{"compound": "α-cristobalite SiO2(101) with 4.9 single silanols per nm²", "system": "band of the bend of OH bonded to Si (mixed with the Si-O stretch of OH bonded to Si; motion of the slab's own bonds; 4 modes per cell) at the reacting site after the step O-SiMe3* + SiCl4 → O-SiCl3* + SiMe3Cl (earlier: SiMe3(NMe2) binds at O-H and loses NMe2 as HNMe2), 1.6 nm² cell", "method": "r2SCAN+rVV10", "remark": "not checked against measurements; the product may have lower forms", "infrared intensity (per cell, field normal to the surface) [km/mol]": 330}